Simulation summary

| Compound | Symmetry | Case | Functional | Remark | Result |
|---|---|---|---|---|---|
| Al1 As1 Ga1 Sb1 | R3m | +3% (0001) biaxial strain | DFT-PBEsol | - | strain energy E_s 18.14 meV/atom; ⟨σ_∥⟩ (tension positive) 3.646 GPa |
| K1 Li1 O6 Ta2 | Cmmm | - | SevenNet-0 (machine-learned potential) | - | V/N 13 Å^3/atom |
| ordered Ge2.5Si0.5N4 | R-3m | - | DFT-PBE | doubtful: the result may have an error that comes from the set-up or the analysis | m_e* 0.32 m₀ |
| Bi1 Li1 O3 | R-3 | - | DFT-PBEsol | - | m_e* 0.35 m₀ |